When F4 Gd4 La1 O8 Te2 Y3 (space group P4mm) is calculated with hybrid DFT (HSE06), the formation energy is -3.58 eV/atom. We ran DFT (r2SCAN) on ordered Ta0.5Nb0.5N (space group P-6m2) and found that its formation energy is -1.33 eV/atom. When cubic perovskite lead(II) zirconate is calculated with r2SCANh, the formation energy is -2.66 eV/atom. We ran r2SCAN+rVV10 on Sc3In3Te4I4 (space group R3m) and found that its formation energy is -0.90 eV/atom. When In1 Mo1 O6 Sc1 (space group Pbcn) is calculated with r2SCANh, the formation energy is -2.50 eV/atom. We ran r2SCANh on ordered Hg0.5Zn0.5S (space group I-42d) and found that its formation energy is -0.63 eV/atom. We ran DFT (r2SCAN) on Al4 C7 Hf4 K1 (space group P-3m1) and found that its formation energy is -0.59 eV/atom. We ran DFT (PBEsol) on Pt5 Si3 (space group Amm2) and found that its formation energy is -0.66 eV/atom. When Al15 Co17 (space group P4/mmm) is calculated with DFT (r2SCAN), the formation energy is -0.49 eV/atom. When I1 Pb1 Te4 Tl3 Zr1 (space group C2/c) is calculated with r2SCAN+rVV10, the formation energy is -0.62 eV/atom. When Al1 B1 N1 P1 (space group R3m) is calculated with hybrid DFT (HSE06), the formation energy is -0.83 eV/atom. We ran r2SCAN+rVV10 on chalcopyrite BeSnP2 and found that its formation energy is -0.30 eV/atom. We ran DFT (r2SCAN) on Li1 Na2 Nb2 O6 Ta1 (space group P-6m2) and found that its formation energy is -2.49 eV/atom. We ran DFT (r2SCAN) on Ba6 Bi7 O21 (space group R-3) and found that its formation energy is -1.86 eV/atom. When osmium monosilicide (space group F-43m) is calculated with HSE06+D3, the formation energy is 0.75 eV/atom. As measured, OsSi (P213) has a formation enthalpy of -65.2 kJ/mol (298 K). We ran r2SCAN+D4 on Br2 Cd2 I2 Te3 (space group P21/m) and found that its formation energy is -0.55 eV/atom.